crystal; symmetry; system; theory; remark; result
LiGaZrSn2Ta2O13; C2221; -; derived from the study of a defect (r2SCAN, against HSE06's band edges), and from the study of self-trapping (r2SCAN, with the carrier's self-interaction removed); -; reaction energy for replacement of a hole by a proton -1.65 eV
lutetium telluride (Lu4Te5); I4/m; -; r2SCAN meta-GGA; -; atomic volume 29.9 Å3/atom
Rh7AsP3; I4/mmm; -; r2SCAN meta-GGA; -; atomic volume 15.2 Å3/atom
zinc beryllium selenide (Zn2BeSe3); Cc; -; DD-r2SCANH with spin-orbit coupling; -; calculated bandgap energy 3.52 eV
Ti2ZnO; P63/mmc; -; r2SCAN meta-GGA; -; "shear modulus of elasticity 88.9 GPa; Young's modulus 224 GPa"
nickel cobalt oxide (Ni10Co5O16); R-3m; -; r2SCAN+U; -; "shear modulus of elasticity 96 GPa; Young's modulus 248 GPa"
rubidium tin oxide (Rb2SnO2); P212121; -; HSE06 hybrid DFT; -; calculated bandgap energy 3.03 eV
BaSe3S4; P3; -; r2SCAN+rVV10; -; net spin moment 0.00 μB per atom
KMn2(PO4)3; R-3c; -; r2SCAN+U; -; "mass density 3.29 g/cm³; formation energy ΔE_cp relative to the most competing phases 8 meV per atom"
Ba4Ti2O7(O2); P4/nmm; -; r2SCAN+rVV10; -; E_f -3.14 eV/atom
cesium copper vanadium telluride (Cs2CuVTe4); Fddd; (0 1 2) slab; r2SCAN+rVV10; perhaps lowered by a distortion; surface energy 0.22 J m⁻²
PdCrO2 delafossite; -; -; r2SCAN meta-GGA; -; bulk modulus 190 GPa